When anatase TiO2 with 1 Ga for Ti and 1 V for Ti in 16 formula units (lowest arrangement found, stress-free) is calculated with PBEsol (remark: the same calculation in r2SCAN+rVV10 missed its lab check; these methods wrongly put other TiO2 phases below rutile), the total energy with respect to the rutile phase is -37.2 meV per formula unit.
When the 24-formula-unit anatase TiO2 cell containing 2 In_Ti and 1 oxygen vacancy (V_O) (lowest arrangement found, stress-free) is calculated with HSE06 on r2SCAN+rVV10 geometries (remark: the same calculation in r2SCAN+rVV10 missed its lab check; the rutile cell can't hold a distortion that may lower it; these methods wrongly put other TiO2 phases below rutile), the total energy with respect to the rutile phase is -72.5 meV per formula unit.
When the anatase polymorph of TiO2 with 1 Mg and 2 Sb incorporated substitutionally at Ti sites for every 16 formula units (lowest arrangement found, stress-free) is calculated with HSE06 on r2SCAN+rVV10 geometries (remark: the same calculation in r2SCAN+rVV10 missed its lab check; the rutile cell can't hold a distortion that may lower it; these methods wrongly put other TiO2 phases below rutile), the total energy with respect to the rutile phase is -37.4 meV per formula unit.
We ran LDA on Pb/Ta-substituted TiO2 with the α-PbO2 crystal structure (1 Ti-site Pb and 2 Ti-site Ta per 16 f.u.) (lowest arrangement found, stress-free) (remark: the same calculation in r2SCAN+rVV10 missed its lab check; the rutile cell can't hold a distortion that may lower it; the α-PbO2-type cell is partly reconstructed; these methods wrongly put other TiO2 phases below rutile; the α-PbO2-type cell's phonons weren't tested) and found that its total energy with respect to the rutile phase is -64.4 meV per formula unit.
We ran r2SCAN+rVV10 on α-PbO2-type TiO2 with 4 Sb for Ti and 1 Ti vacancy in 16 formula units (lowest arrangement found, stress-free) (remark: this method missed its lab check; the rutile cell can't hold a distortion that may lower it; these methods wrongly put other TiO2 phases below rutile; the α-PbO2-type cell's phonons weren't tested) and found that its total energy with respect to the rutile phase is 17.3 meV per formula unit.
We ran r2SCAN+rVV10 on TiO2:P (anatase, 4 P in place of Ti plus 1 vacant Ti site per 12 f.u.) (lowest arrangement found, stress-free) (remark: this method missed its lab check; the rutile cell is partly reconstructed; the anatase cell is partly reconstructed; these methods wrongly put other TiO2 phases below rutile) and found that its total energy with respect to the rutile phase is 92.8 meV per formula unit.
When Sr-doped α-PbO2-type TiO2 (1 Sr_Ti + 1 V_O per 12 f.u.) (lowest arrangement found, stress-free) is calculated with r2SCAN+rVV10 (remark: this method missed its lab check; the rutile cell is probably only metastable; the rutile cell is partly reconstructed; the rutile cell can't hold a distortion that may lower it; the α-PbO2-type cell is partly reconstructed; these methods wrongly put other TiO2 phases below rutile; the α-PbO2-type cell's phonons weren't tested), the total energy with respect to the rutile phase is -22.8 meV per formula unit.
We ran PBEsol on the anatase polymorph of TiO2 with 1 Nd and 1 Ta incorporated substitutionally at Ti sites for every 16 formula units (lowest arrangement found, stress-free) (remark: the same calculation in r2SCAN+rVV10 missed its lab check; the rutile cell is partly reconstructed; the rutile cell can't hold a distortion that may lower it; these methods wrongly put other TiO2 phases below rutile) and found that its total energy with respect to the rutile phase is -53.1 meV per formula unit.